Computed values

Formula	Symmetry	System	Method	Remark	Result
layered hexagonal (held flat) GaN with Ca on 8.33% of the cation sites and Hf on 8.33% of the cation sites	-	clamped to the wurtzite phase's (0001) plane at +2% biaxial strain, one quasi-random Ga40Ca4Hf4N48 cell	GGA-PBEsol	not checked against measurements	a 3.331 Å; cell parameter c 4.821 Å
interstitial Si near the interface of Si4O5N2 on Si(001)	-	depth 0.3 Å in amorphous Si4O5N2 measured from interface 1, bonds to 1 N and 3 Si in the +2 charge state and to 1 O and 2 Si in the -2 state	HISS	one site in one model; includes a wider rearrangement of the stack; the defect moves or rebonds away from this site; not converged with the cell's size; the same calculation in HSE06 missed its lab check	effective correlation energy U for defect charge q = +1 -1.45 eV
bare (110)-oriented NiAl surface	-	ordered monolayer of the phosphonic acid C11H25O3P (R-PO(OH)2 → RPO3H* + ½ H2, R = undecyl), grafting density 4.33 molecules/nm², 1 per simulation cell	rev-vdW-DF2	not checked against measurements	SAM formation energy per molecule vs the unfunctionalized surface and gas-phase precursor (negative if exothermic) -3.20 eV; area-normalised energy of reaction between the uncoated substrate and the vapour (negative when exothermic) -13.8 eV/nm²; substrate workfunction (WF) before SAM deposition 4.95 eV
non-crystalline SiC hydrogenated to 42 at.% H (cell formula Si40C44H60)	-	reaction Si-CH3 + CH3OH → Si-OCH3 + CH4 of one molecule with one Si-CH3 bond, 3 typical bonds, averaged	rev-vdW-DF2 on r²SCAN+rVV10 geometries	barely checked against measurements; the glass is a bond-switching model; probably about 0.2 eV too low, to judge by coupled cluster on molecules	transition-state energy relative to the gas-phase molecule and pristine glass 2.57 eV; transition-state energy above the molecule's lowest state beside the bond 2.07 eV
α-cristobalite SiO2(101) with a single-silanol density of 4.9 nm⁻²	-	reaction O-GaCl2* + H2O → O-GaCl(OH)* + HCl (co-reactant's ligand exchange; following O-H* + GaCl3 → O-GaCl2* + HCl; the grafted Ga is bonded to one O and one OH of the surface), periodic cell with a 1.63 nm² cross section	HSE06-D3(BJ)//r²SCAN+rVV10	-	slab LUMO energy relative to vacuum after the reaction step (any gaseous product removed) -1.67 eV
BP (F-43m) with C on 3.12% of the B sites (1.3×10²¹ cm⁻³)	-	periodic array of neutral dopants, at the undoped r2SCAN lattice, no spin-orbit coupling	HSE06 on r²SCAN geometries	not checked against measurements	Fermi level position above the CBM (pristine host, same electron density, compensating jellium) 0.312 eV
aminated monoclinic HfO2(001), with 3.8 bridging NH2 and 3.8 bridging OH per nm²	-	surface Hf atom (bonded to 5 O and N, and to Cl of the adsorbate; 1.2 Å below the adsorbate-free surface's top heavy atom) beside reacted Cl2 (split into Cl (on Hf) and Cl (on N)), coverage 0.95 per nm²	HSE06 ΔSCF on r²SCAN+rVV10 geometries	its lab check passed, but had no case like this; the surface is metastable, as it has a lower form; other products may be lower; less sure for a transition metal in a compound	ΔEB(Hf 4f7/2) relative to the substrate line 0.18 eV
SiO2-covered 4H-SiC(1-100)	-	Si atom (bonded to 3 O at 1.65 to 1.72 Å; 1.5 Å from the defect's centre; 5.5 Å into the amorphous SiO2 from the interface) at an O vacancy (charge 0; 4.6 Å into the amorphous SiO2 from the interface) in a stack	r²SCAN ΔSCF on HSE06 geometries	atoms' shifts narrowly missed their lab check; one small model of the interface; the frozen core made Si's shifts 12% too large in test molecules; includes this model's interface dipole	ΔBE(Si 2p) vs. the interior average of defect-free 4H-SiC 2.27 eV
wurtzite zinc monoxide	P6_3mc	pair made of Zn-site Mg and Zn-site Cu, spin-1/2 center with charge 0 and roughly C1 symmetry	PBEsol on HSE06 geometries	-	net unpaired spin on all copper atoms combined 0.59 electrons; net unpaired spin on all magnesium atoms combined 0.00 electrons; net unpaired spin on all oxygen atoms combined 0.37 electrons; net unpaired spin on all zinc atoms combined 0.05 electrons
alpha-Al2O3	R-3c	Y on Al's site next to Y on Al's site, charge 0, atom: O with 2 Al at 1.81 to 1.94 Å and 2 Y at 2.06 to 2.22 Å, 2.1 Å from the defect	r²SCAN ΔSCF	such values missed their lab check	ΔEB(O 1s) relative to the perfect crystal -0.76 eV; initial-state term of ΔEB(O 1s) (defective minus perfect crystal) -0.53 eV; final-state term of the O 1s CLS (referenced to the defect-free bulk) -0.23 eV
wurtzite AlN	P63mc	C on Al's site, net spin 1 μB at charge +2 and 0 μB at charge +1	HSE	one vibration describes it poorly; from an extrapolated curve; such barriers missed their lab check, and real ones can be far lower	Marcus activation energy for hole capture by the defect in charge state +1 0.34 eV
cleavage of HCOOH* into CHOH* and O* on the (10-15) face of ruthenium predosed with 2.4 Me-amd per square nanometre	-	1.69 nm² cell, Me-amd: N,N'-dimethylacetamidinate	RPBE//rev-vdW-DF2	the reactant is unbound in this method, so this means little	activation energy from the adsorbed reactant 1.38 eV
rhombohedral LaAlO3	R-3c	Sr on La's site, in its lowest form at each charge	DD-r²SCAN	not checked against measurements	E(1-/0) - E_VBM 0.63 eV
boron monoarsenide	F-43m	uniaxial strain ⊥ (110), zero transverse strain	HSE06 on r²SCAN geometries	on a coarse k-mesh that may miss the band edges	bandgap at the r2SCAN peak stress 0.27 eV
a-In–Ga–Zn–O with cation ratio In:Ga:Zn = 1:1:2	-	O atom (bonded to 1 In and 3 Zn at 1.94 to 2.15 Å), no defects, quench #8	r²SCAN	such values missed their lab check; a learned potential made the glass	¹⁷O quadrupole coupling constant (C_Q) 3.10 MHz; electric field gradient asymmetry parameter 0.17
a-In-Zn-O (cation ratio In:Zn = 5:1)	-	O atom (bonded to 3 In at 2.11 Å), no defects, quench #5	r²SCAN	such values missed their lab check; a learned potential made the glass	¹⁷O quadrupole coupling constant (C_Q) 3.25 MHz; electric field gradient asymmetry parameter 0.44
reaction Al(N(CH3)2)(C2H5)* → Al(C2H5)* + N(CH3)2* on Al-terminated D023-ZrAl3(110)	-	-	harmonic transition-state theory on r²SCAN+rVV10//rev-vdW-DF2	the same calculation in rev-vdW-DF2 missed its lab check on barriers	log10 of the forward rate constant in s⁻¹ at 200 °C 5.5; log10 of the forward rate constant in s⁻¹ at 300 °C 7.0; log10 of the forward rate constant in s⁻¹ at 400 °C 8.0; log₁₀(k_−1/s⁻¹), reverse step, per site with θ = 1 for each reacting adsorbate, T = 300 °C 5.2
a Si vacancy near the interface of HfO2/SiO2 on Si0.5Ge0.5(001) strained to Si	-	7.4 Å into the Si0.5Ge0.5 from interface 1, the upper (001) face of Si0.5Ge0.5 against SiO2, at a site bonded to 4 Si, Fermi level at the VBM of Si0.5Ge0.5, against Si	HISS	one site in one model; the defect moves or rebonds away from this site; its rebonding leaves an atom further out short of a bond; not checked against measurements	formation energy of the defect with charge q = -2 4.54 eV
perovskite BaTiO3:Sc,Nb (1 Sc_Ti + 1 Nb_Ti per 8 f.u.)	-	most stable configuration found, fully relaxed cell, monoclinic Cm, pseudocubic a ≤ b ≤ c, monodomain, constant strain, T = 0 K	GGA-PBEsol	the same calculation in r2SCAN+rVV10 missed its lab check; seems to include a switch that may be irreversible; the cell is polar, so this may be a frozen ferroelectric's response	εr along b between E = −1 and +1 MV/cm 146; induced polarization along b at 1 MV/cm (stiffer sense) 5.31 μC/cm2; b-axis energy storage density (ESD) at 1 MV/cm in the stiffer sense 2.42 J/cm³; induced polarisation along the b axis at 1 MV/cm (softer polarity) 20.35 μC/cm2; stored energy density U under an electric field of 1 MV/cm in the more polarizable sense along b 7.31 J/cm³
p(2×2) asymmetric-dimer phase of bare Si(100)	-	band of the symmetric Si-C stretch of CH3 bonded to Si (one mode per cell) at the reacting site after the step SiMe3Cl → SiMe3* + Cl*, lateral cell size 1.2 nm²	GGA-PBEsol	not checked against measurements; the product may have lower forms	infrared intensity I⊥ (per cell, field perpendicular to the surface plane) 3.5 km/mol
a-Ga-Zn-O (cation ratio Ga:Zn = 2:1)	-	O atom (bonded to 3 Ga; 3.22 Å from the defect) at an O vacancy with two H 3.4 and 5.8 Å away (charge +2; as one H on metal and a hydroxyl; the missing O was bonded to 2 Ga and 1 Zn; the metals nearest to the vacant site are Ga at 1.7 Å, Ga at 2.0 Å, Zn at 2.2 Å, Ga at 3.3 Å and Zn at 3.4 Å)	r²SCAN	such values missed their lab check; a learned potential made the glass; includes a lasting rearrangement of the glass	¹⁷O quadrupole coupling constant (C_Q) 6.14 MHz; electric field gradient asymmetry parameter 0.29
hydroxylated β-Ga2O3(010), with 5.8 terminal OH and 5.8 bridging OH per nm²	-	Cl atom (in Cl3Ti; bonded to Ti; accepting an H bond from O) of the adsorbed product of the step O-H* + TiCl4 → O-TiCl3* + HCl, coverage 0.73 per nm²	HSE06 ΔSCF on r²SCAN+rVV10 geometries	its lab check passed, but had no case like this; the product may have lower forms	Cl 2p3/2 core-level binding energy (CLBE, from the surface's pre-adsorption vacuum level, aligned to one measured peak) 204.07 eV
alpha-germanium(II) selenide	Pnma	Ge-site Bi, Δμi = 0 for all elements, relative to the elemental phases	HSE	not checked against measurements	E_form (EF at midgap) 0.25 eV; stable charge state q at midgap EF 1 e; formation energy E_f of the defect with charge +1 for a Fermi level at the top of the valence band -0.43 eV; formation energy E_f of the defect with charge -1 for a Fermi level at the top of the valence band 1.94 eV
rock-salt TaC	Fm-3m	Co on Ta's site	GGA-PBEsol	not checked against measurements	defect relaxation volume -2.4 Å^3; local moment of the impurity atom 1.4 Bohr magnetons; total magnetization change on defect formation 1.8 Bohr magnetons; strain derivative of the formation energy under tensile biaxial strain in the (001) plane 86 meV/%; formation energy change per unit tensile strain under [100] uniaxial stress 37 meV/%
c-diindium trioxide	-	pair made of a vacant In site and In-site Zn, In sites with 6 O ligands, mean bond length 2.18 Å, and 6 O ligands, mean bond length 2.19 Å, net spin moment 2 μB when the charge is 0 and 1 μB when it is -1	HSE	the carrier changes its orbital on the way; the host also self-traps holes; from an extrapolated curve; such barriers missed their lab check, and real ones can be far lower	classical hole capture barrier at charge -1 from the configuration coordinate diagram 0.01 eV; Marcus activation energy for hole capture by the defect in charge state -1 0.00 eV
interstitial hydrogen near the GeO2/Ge(111) heterointerface	-	amorphous GeO2 layer, 2.2 Å away from interface 1, bonded to 1 oxygen atom(s) when the charge is +1 and 1 when it is -1	r²SCAN	one site in one model; includes a wider rearrangement of the stack; the H stays a proton, with its electrons on the stack's own atoms; the same calculation in HSE06 missed its lab check	effective correlation energy U for defect charge q = 0 -0.32 eV
SiH3N(CH3)2 adsorbed on Si-terminated MnP-type RhSi(011) (axes b < a < c) precovered with 7.6 Cl per nm²	-	simulation cell of 1.58 nm² in the surface plane	RPBE//rev-vdW-DF2	the same calculation in rev-vdW-DF2 missed its lab check on clean surfaces; the layer rearranges into a higher form than its reference, and a lower one may exist	adsorbate binding energy (negative = attractive) 1.29 eV
C6H6* to CHCHCHCHCHCH* step on Rh(100)	-	-	rev-vdW-DF2	this method missed its lab check	activation energy from the adsorbed reactant 1.60 eV; transition-state energy referenced to the vapour-phase reactant -1.32 eV
IrAl	Pm-3m	unsupported (110) film with a thickness of 5.08 nm, made, number of atomic layers: 24, T: 300 K, transport axis: [1-10]	RPBE on rescaled r²SCAN geometries	not checked against measurements	ballistic conductance per width G/W at -0.2 eV relative to the Fermi level 17.1 G₀/nm; ballistic conductance per width G/W at -0.1 eV relative to the Fermi level 17.4 G₀/nm; ballistic conductance per width G/W at +0.1 eV relative to the Fermi level 19.1 G₀/nm; ballistic conductance per width G/W at +0.2 eV relative to the Fermi level 24.4 G₀/nm
Y2O3 in the amorphous state	-	reaction Y-O + NH3 → Y-NH2 + H-O of one molecule with one Y-O bond, one typical site with d(Y–O) = 2.44 Å, CN(attacked Y) = 6 O, CN(leaving O) = 4 Y, ∠Y–O–Y = 100°, 106° and 142° to this bond	transition-state theory on r²SCAN+rVV10	not checked against measurements; a learned potential made the glass; other bonds change too; the search is unsure in glasses with a metal; includes the molecule's move from another atom, where it may react more easily; the attacked bond doesn't fully break; no tunnelling or back reaction	log₁₀ of the elementary-step rate constant in s⁻¹ once the molecule has reached the bond, at 400 °C 2.7; log₁₀ of the elementary-step rate constant in s⁻¹ once the molecule has reached the bond, at 900 °C 7.2
amorphous In-Ga oxide (In:Ga = 2:1)	-	O atom (bonded to 4 In; 3.87 Å from the defect) at interstitial H (charge +1; as a hydroxyl; nearest metals In at 2.6 Å, In at 2.6 Å, In at 2.8 Å, Ga at 2.8 Å and Ga at 3.0 Å)	r²SCAN	such values missed their lab check; a learned potential made the glass	¹⁷O quadrupole coupling constant (C_Q) 1.59 MHz; electric field gradient asymmetry parameter 0.75
bare Co(0001)	-	surface Co atom (bonded to 9 Co, and to C of the adsorbate; 0.2 Å above the adsorbate-free surface's top heavy atom) beside intact adsorbed MgCp2, coverage 1.19 per nm²	PBEsol ΔSCF on r²SCAN+rVV10 geometries	its lab check passed, but had no case like this; partly dissociated, with a bond stretched by over 18%; its calibration, in a metal, may not carry over; at best metastable, as a reacted form is lower; about the mean of a spin-split line	Co 2p3/2 core-level binding energy relative to EF (calibrated against one experimental peak) 778.14 eV